| Compound | Symmetry | Case | Method | Remark | Result |
|---|---|---|---|---|---|
| amorphous multicomponent oxide with In, Ga and Zn cations in a mole ratio of 1:3:6 | - | O atom (bonded to 2 Ga and 1 Zn; 2.41 Å from the defect) at interstitial H (charge -1; as H on metal; nearest metals Zn at 1.7 Å, Ga at 1.9 Å, Zn at 2.1 Å, Ga at 2.4 Å and Zn at 2.9 Å) | r²SCAN | such values missed their lab check; a learned potential made the glass; usually not the lowest form at this charge | ¹⁷O quadrupolar coupling constant C_Q 5.32 MHz; η<sub>Q</sub> 0.55 |
| cubic Hf1 N1 | Fm-3m, no. 225 | Mg substituting for Hf at the cation-centred (111) coherent twin boundary | PBEsol on r²SCAN geometries | not checked against measurements | segregation energy at the site closest to the fault plane (negative = bound) 0.921 eV; ΔE<sub>seg</sub> (most favorable site near the fault, negative = segregation favored) -0.028 eV |
| orthorhombic Si1 Ti1 | Pnma, no. 62 | Zr dissolved, rich limits set by the pure elements or spontaneous vacancies, ignoring other compounds | optB86b-vdW on r²SCAN geometries | the same calculation in r2SCAN missed its lab check | activation energy for Ti-vacancy-mediated diffusion at equilibrium under Ti-rich conditions, referenced to the most stable site 6.62 eV; activation energy for Ti-vacancy-mediated diffusion at equilibrium under Si-rich conditions, referenced to the most stable site 5.07 eV |
| hexagonal C1 Si1 | P6<sub>3</sub>mc, no. 186 | He_i at the C-terminated core of the 90° Shockley partial of a basal-plane dislocation, 4H polytype, Burgers vector 1/3⟨1-100⟩, line along ⟨11-20⟩, glide plane (0001), core structure: glide set, with the single-period reconstruction, one defect per 12.3 Å of line | HSE06 on r²SCAN geometries | the same calculation in r2SCAN missed its lab check in Si; the clean core has a lower form, which was corrected for | binding energy to the dislocation in charge state 0 (positive = attractive) 0.66 eV |
| amorphous multicomponent oxide with In, Ga and Zn cations in a mole ratio of 3:2:1 | - | In atom (bonded to 6 O; 2.64 Å from the defect) at interstitial H (charge +1; as a hydroxyl; nearest metals Ga at 2.5 Å, In at 2.6 Å, In at 2.7 Å, In at 2.8 Å and In at 2.8 Å) | LAK on r²SCAN geometries | such values missed their lab check, which had only other elements; a learned potential made the glass | QCC C_Q for In-115 232 MHz |
| lone Al ad-atom on Pd(100) | - | - | PBEsol | the same calculation in r2SCAN+rVV10 missed its lab check on barriers | adatom migration barrier for hopping in the most favourable direction 1.220 eV; activation energy for adatom exchange with a surface atom 0.633 eV |
| single Mn adatom on α-cristobalite SiO2(101) with 2.4 OSiMe3 and 2.4 OH per nm² | - | unreacted with the surface | PBEsol | the same calculation in r2SCAN+rVV10 missed its lab check; an atom lies within the surface | E<sub>bind</sub> vs. free atom (> 0 if bound) 0.32 eV |
| diamond cubic Si | - | (Pt<sub>Si</sub> + Si<sub>i</sub>) complex, net spin 1 μB at charge +1 and 0 μB at charge 0 | r²SCAN | it has rearranged away from the named sites; one charge would lose its carrier to a band; depends on the cell's size; from an extrapolated curve; such barriers missed their lab check, and real ones can be far lower | E<sub>b</sub>,p (classical, CC diagram, q = 0 before capture) 0.08 eV |